First-principles data

| compound | symmetry | case | theory | remark | result | experiment |
|---|---|---|---|---|---|---|
| Au$_{3}$Ti$_{2}$ | Cmcm | - | DFT-PBEsol | - | electronic density of states near the Fermi level (within about 0.2 eV) 0.651 states/eV per atom; electron spin polarization in an energy window around E$_{F}$ 28.20 %; maximum site-projected spin moment 0.565 μB | - |
| Al3Mo2Cu | P4/mmm | -2% biaxial strain in the (001) plane | r2SCAN+D3(BJ)-ATM | - | electronic density of states near the Fermi level (within about 0.2 eV) 0.519 states/eV per atom; ⟨σ$_{∥}$⟩ (tension positive) -5.193 GPa | - |
| CoIrTi$_{4}$ | P4/mmm | +1.2% shear strain between [100] and [001] | vdW-DF | - | electronic density of states near the Fermi level (within about 0.2 eV) 0.607 states/eV per atom; electron spin polarization in an energy window around E$_{F}$ 3.81 % | - |
| Ag$_{2}$Au$_{4}$Li$_{3}$ | C2/m | - | DFT-r2SCAN | - | electronic density of states near the Fermi level (within about 0.2 eV) 0.236 states/eV per atom | - |
| La$_{2}$Ni$_{3}$Sb$_{4}$Zn | P$\bar{4}$m2 | -1% uniaxial strain along [110] | DFT-PBEsol | doubtful: the average over energy may be far from the value at the Fermi level itself, and can even change the other way | electronic density of states near the Fermi level (within about 0.2 eV) 0.391 states/eV per atom | - |
| Ni3Co | P63/mmc | -1.2% biaxial strain in the (0001) plane | DFT-HSE06 | - | electronic density of states near the Fermi level (within about 0.2 eV) 0.385 states/eV per atom; electron spin polarization in an energy window around E$_{F}$ -51.20 %; maximum site-projected spin moment 2.303 μB | unstrained Ni3Co (Fm-3m): ordered moment = 1.9 μB (for Co, neutron diffraction) |
| Al$_{6}$CuRu$_{2}$ | C2/m | at 5 GPa | AM05 | - | electronic density of states near the Fermi level (within about 0.2 eV) 0.201 states/eV per atom | - |
| PdPt$_{5}$Zn$_{4}$ | P4/mmm | - | DFT-PBEsol | - | electronic density of states near the Fermi level (within about 0.2 eV) 0.437 states/eV per atom | - |
| AgGa$_{2}$InSc$_{4}$ | R$\bar{3}$m | - | v2-sregTM | - | electronic density of states near the Fermi level (within about 0.2 eV) 0.789 states/eV per atom | - |
| AgCu$_{4}$NiSn$_{2}$ | Pmm2 | -3% uniaxial strain along [010], other dimensions held | DFT-PBEsol | - | electronic density of states near the Fermi level (within about 0.2 eV) 0.330 states/eV per atom; E$_{strain}$ 8.424 meV/atom; stress along the uniaxial loading direction (positive for tension) -6.454 GPa | - |
| AsAuC$_{2}$Ti$_{4}$ | P$\bar{6}$m2 | - | DFT-r2SCAN | - | electronic density of states near the Fermi level (within about 0.2 eV) 0.672 states/eV per atom | - |
| Pd2MnGa | Fm-3m | - | DFT-PBEsol | - | electronic density of states near the Fermi level (within about 0.2 eV) 0.483 states/eV per atom; average Fermi velocity 6.368 10⁵ m/s; electron spin polarization in an energy window around E$_{F}$ -19.94 %; maximum site-projected spin moment 3.728 μB | - |